formula, space group, theory, L*, redness (a*), b* value, chroma in the CIE L*a*b* colour space
CaNiGa, Pnma, r²SCAN, 77, 1, 4, 4
Zn5Ga7, C2/m, r²SCAN, 96, 0.00, 0.00, 0.00
TiPd9Sb2, P4/mmm, r²SCAN, 83, 0.00, 3, 3
ScZr5N4, C2/m, r²SCAN, 75, -2, 7, 7
Sc5Pt6Sn, Immm, r²SCAN, 75, 4, 19, 20
TiAl3, I4/mmm, r²SCAN, 79, -2, 0.00, 2
Y3Ni4Cu2, C2/m, r²SCAN, 80, 0.00, 2, 2
Ni2B, C2/m, r²SCAN, 80, 1, 4, 4
Cu4AgBi, F-43m, r²SCAN, 83, 2, 6, 6
Rh3Ga, Pmmn, r²SCAN, 84, 2, 3, 3
BaPdIn, Pbcm, r²SCAN, 81, -2, 13, 13
Pd6Ag2BP, R-3, r²SCAN, 78, 0.00, 0.00, 0.00